Computed values

compound & case & theory & remark & peak cross-section of the O K-edge absorption (1st of 3 peaks) [Mb] & peak cross-section of the O K-edge absorption (2nd of 3 peaks) [Mb] & peak cross-section of the O K-edge absorption (3rd of 3 peaks) [Mb] \\
\hline
amorphous InGaZnO4 & O atom (neighbours Zn at 1.89 Å (which has 4 O), Zn at 1.91 Å (4 O), In at 2.11 Å (6 O)), defect-free, quenched sample 4, 1 eV broadening, energy scale calibrated to ZnO's measured peak & r2SCAN with a full core hole & not checked against measurements; a learned potential made the glass & 1.01 & 0.57 & 0.32 \\